Simulation summary

- a-InZnO (In:Zn = 1:1), O atom (bonded to 3 In at 2.03 to 2.11 Å), defect-free, melt-quenched sample 4: r2SCAN with semicore states (remark: such values missed their lab check; a learned potential made the glass) ¹⁷O C_Q 5.02 MHz
- low-density amorphous structure of InGaZnO$_{4}$ at 5.24 grams per cubic centimetre, O atom (bonded to 2 Ga and 1 Zn; 3.93 Å from the defect) at interstitial H (charge -1; as H on metal; nearest metals In at 1.8 Å, In at 2.8 Å, Ga at 3.0 Å, Zn at 3.2 Å and In at 3.3 Å): HSE06 on r2SCAN geometries (remark: such values missed their lab check; a learned potential made the glass; usually not the lowest form at this charge; includes a lasting rearrangement of the glass) ¹⁷O C_Q 5.46 MHz
- CH$_{2}$C(ads) → CH$_{2}$(ads) + C(ads) on mixed-terminated (Al/Ir) IrAl(110): rev-vdW-DF2 (remark: this method missed its lab check) reaction barrier measured from the adsorbed reactant 2.06 eV
- amorphous In-Ga-Zn-O (In:Ga:Zn = 1:1:2), O atom (bonded to 1 In, 1 Ga and 2 Zn; 3.31 Å from the defect) at interstitial H (charge -1; as H on metal; nearest metals In at 1.8 Å, In at 1.9 Å, Zn at 2.2 Å, Zn at 2.9 Å and Zn at 3.2 Å): HSE06 on r2SCAN geometries (remark: such values missed their lab check; a learned potential made the glass; usually not the lowest form at this charge; includes a lasting rearrangement of the glass; the sign means little, as η is near 1) ¹⁷O C_Q -3.03 MHz
- clean (0001) facet of Co, reaction [C5H14NSi]* + Hf(NMe2)4 → NMe2* + [C5H14NSi]Hf(NMe2)3* (Hf(NMe2)4 = tetrakis(dimethylamido)hafnium) at a full inhibitor layer of (dimethylamino)trimethylsilane (bound by SiMe3(NMe2) → SiC5H14N* + ½ H2; 2.0 per nm²), less one molecule per cell,, 1.47 nm² periodic slab, gas held at 10 Pa: transition-state theory on r2SCAN+rVV10 (remark: not checked against measurements; a structure isn't fully relaxed; from a constrained structure, not a true saddle; with estimated vibrations) log₁₀ of the Arrhenius prefactor for the surface reaction starting from the adsorbed state, in s⁻¹, at 250 °C 9.9, log10 of the surface reaction rate constant relative to the adsorbed state, k in s⁻¹, T = 250 °C -10.8
- 180° ferroelectric domain wall lying in the (10$\bar{1}$0) plane of wurtzite Zn$_{0.833}$Ca$_{0.167}$O, zigzag IDB* wall, 1 random configuration, cell size 216 sites: r2SCAN on r2SCAN+rVV10 geometries (remark: not checked against measurements) DW energy 133 mJ/m²
- beta-N$_{4}$Si$_{3}$, carbon atom occupying a nitrogen lattice site adjacent to a germanium atom occupying a silicon lattice site (C$_{\mathrm{N}}$–Ge$_{\mathrm{Si}}$), charge 0, spin 1/2, on the N site with 3 Si at a mean 1.73 Å, about Cs symmetry, nucleus: Ge with 3 N at 1.82 Å and 1 C at 1.86 Å, part of the defect, 1.86 Å from the atom with the most spin: r2SCAN on HSE06 geometries ⁷³Ge NQCC (eQV_zz/h) 40.2 MHz, Voronoi spin population of the atom 0.005 electrons
- model structure 2 for the GeO$_{2}$-on-Ge(001) system, Ge atom (bonded to 3 O at 1.75 to 1.77 Å and 1 Ge at 2.43 Å; 0.2 Å into the amorphous GeO2 from the interface) in a stack: PBEsol ΔSCF on HSE06 geometries (remark: atoms' shifts narrowly missed their lab check; one small model of the interface; includes this model's interface dipole) germanium 2p binding energy minus its average over the interior of the Ge layer 1.21 eV, initial-state contribution to the Ge 2p core-level shift relative to the mean line inside the Ge 0.20 eV, final-state contribution to the Ge 2p core-level shift relative to the mean line inside the germanium 1.01 eV
- SiOC(CH$_{3}$)(CHC(CH$_{3}$)(O)) adsorbed on the Ni(111) surface: rev-vdW-DF2 net Bader charge of the adsorbate -0.04 e, Δφ on adsorption at 0.85 nm² per adsorbate -0.90 eV, highest harmonic vibrational frequency of the adsorbate 3047 cm⁻¹
- NH$_{3}$* + Cl* → NH$_{2}$* + HCl* over the Al-terminated γ-TiAl (110) surface: rev-vdW-DF2 (remark: this method missed its lab check; a lower minimum lies just before the saddle) barrier height from the separately adsorbed reactants 1.43 eV
- Ge (space group P6$_{3}$/mmc), Tl-on-Ge substitutional defect at the (0001)-plane I3 (T2) SF, net charge -1 e: PBEsol on rescaled r2SCAN geometries (VASP) (remark: not checked against measurements) ΔE$_{seg}$ (site adjacent to the fault plane, nearest position, negative = segregation favored) -0.011 eV
- clean TiN(100), reaction RuO4 → RuO2* + O* + O* (in which further bonds part too), surface cell area 1.16 nm²: RPBE//r2SCAN+rVV10 (remark: r2SCAN+rVV10 missed its lab check on barriers; a higher saddle may lie on the way; other bonds change too; the adsorbed molecule has a nearly broken bond) surface reaction barrier starting from the adsorbed state 1.77 eV
- bare WC(0001), ending in W, surface W atom (bonded to 3 C; level with the surface's top heavy atom; one of 12 alike): r2SCAN ΔSCF on r2SCAN+rVV10 geometries (remark: its lab check passed, but had no case like this; the slab is probably too thin, so it may be 0.4 eV off) W 4f7/2 chemical shift referenced to the substrate's own W 4f7/2 line -0.07 eV, initial-state contribution to the W 4f7/2 core-level shift relative to the substrate peak 0.21 eV, final-state term of ΔE$_{B}$(W 4f7/2) relative to the substrate peak -0.28 eV
- splitting of the silicon model compound Si(SiH$_{3}$)$_{3}$-SiH$_{3}$ at the Si-Si bond by the HF$_{2}$⁻ anion in water, explicit solvation by 3 further H2O, 1 mol dm⁻³ etchant, by an associative mechanism: ωB97M-V/C-PCM//B3LYP-D4 (remark: this method missed its lab check) activation free energy at 25 °C (largest rise from the reactants or any earlier minimum) 137.1 kJ/mol, log10(k$_{Eyring}$/s⁻¹) per bond at 25 °C with 1 mol/L etchant -11.2
- splitting of the silicon model compound Si(OH)$_{3}$-SiH$_{3}$ at the Si-Si bond by the HF$_{2}$⁻ anion in water, explicit solvation by 3 further H2O, 1 mol dm⁻³ etchant, by an associative mechanism: r2SCAN-D4/SMD//B3LYP-D4 (remark: this method missed its lab check) relative Gibbs energy of the pre-reactive complex (25 °C, separated reactants as zero) 1.6 kJ/mol, relative Gibbs energy of TS1 (Si-F formation, 25 °C, separated reactants taken as zero) 41.8 kJ/mol, Gibbs free energy change for forming the intermediate adduct from the separated reactants at 25 °C 24.5 kJ/mol, ΔG‡ measured from the separated reactants at 25 °C (TS2: Si–Si scission and H transfer) 48.0 kJ/mol, G(product complex) − G(separated reactants) at 25 °C -123.4 kJ/mol
- gaseous WO2S, name: dioxosulfidotungsten: PBE0-D3(BJ)//ωB97X-D3(BJ) (remark: not checked against measurements) ionization energy without geometry relaxation 9.83 eV, adiabatic IE 9.55 eV, electron affinity at the fixed neutral geometry 3.36 eV, EA_adiab 3.59 eV, vertical detachment energy of the anion 4.17 eV
- SiH4 adsorbed on Ru/Si-terminated CsCl-type RuSi(110): detailed balance with unit sticking on RPBE//rev-vdW-DF2 (remark: the same calculation in rev-vdW-DF2 missed its lab check on binding energies; some starts fell apart, so it may be short-lived) log10 of the thermal desorption rate constant k$_{des}$ in s⁻¹ at 200 °C 6.3, log10 of the thermal desorption rate constant k$_{des}$ in s⁻¹ at 300 °C 7.9, log10 of the thermal desorption rate constant k$_{des}$ in s⁻¹ at 400 °C 9.1
- BuOH adsorbed on Ru(0001), with a full layer of H in fcc hollows, intact molecule, surface coverage 0.99 nm^-2: r2SCAN+rVV10 surface preparation energy (distortion to the adsorption geometry) 0.01 eV, adsorbate preparation energy 0.02 eV, ΔE$_{int}$ of the deformed adsorbate and slab -0.58 eV, non-local dispersion part of the adsorption energy -0.40 eV
- elementary step SiClI$_{2}$* + * → SiI$_{2}$* + Cl* on NiSi$_{2}$(111) with Si termination: rev-vdW-DF2 (remark: this method missed its lab check; a reactant or product has no intact minimum) reaction barrier measured from the adsorbed reactant 0.72 eV
- Ag2ScAl (space group Fm-3m), r2SCAN structure: r2SCAN + SOC + Boltzmann transport with a constant mean free path (remark: not checked against measurements) three-axis average of the transverse orbital MR at a field-mean free path product of 100 T nm 0.84 %, three-axis average of the transverse orbital MR at a field-mean free path product of 1000 T nm 44 %, longitudinal orbital magnetoresistance Δρ/ρ at Bℓ = 100 T nm, averaged over three axes 0.33 %, longitudinal orbital magnetoresistance Δρ/ρ at Bℓ = 1000 T nm, averaged over three axes 6.0 %
- H-covered In0.25Ga0.75N(0001)-2×2 with N adatoms, reaction Mg(C5H5)2(g) + H* → MgC5H5* + C5H6(g) (exchange with a surface group; the molecule's C atom bonds to the surface group's H atom, and the rest of the molecule stays on the surface) at a surface N adatom, 1.11 nm² cell: transition-state theory on r2SCAN+rVV10 (remark: not checked against measurements; one random arrangement of the alloy; the products lie above the transition state) log10(k/s⁻¹) from the adsorbed state at 700 °C 3.6, log10(k/s⁻¹) from the adsorbed state at 900 °C 5.2, log10(k/s⁻¹) from the adsorbed state at 1100 °C 6.3
- Rh (space group Fm$\bar{3}$m), interstitial rhodium atom at the 1/2⟨110⟩ edge dislocation, 1/2⟨110⟩(111) slip system, dislocation line along ⟨112⟩, one defect every 9.3 Å along the dislocation: PBEsol distance from the dislocation core center to the most stable site 3.2 Å, excess Voronoi volume of its most stable site in the clean dislocation core 3.6 %
- production of SiH$_{3}$⁻ plus B(SiH$_{3}$)$_{2}$ by dissociative attachment of a free electron to vapor-phase B(SiH$_{3}$)$_{3}$: B2GP-PLYP-D3(BJ)//ωB97X-D3(BJ) (remark: not checked against measurements) 0 K thermochemical limit for the reaction 2.20 eV
- O$_{3}$W (space group P2$_{1}$/c), antimony atom occupying a tungsten lattice site (Sb$_{\mathrm{W}}$), μ$_{i}$ = μ$_{i}$(pure element) for every species: rev-vdW-DF2 with HSE06 band edges (remark: not checked against measurements) energy of defect formation with the Fermi level at the gap centre 5.27 eV, favored charge state for the Fermi level at the gap center -1 e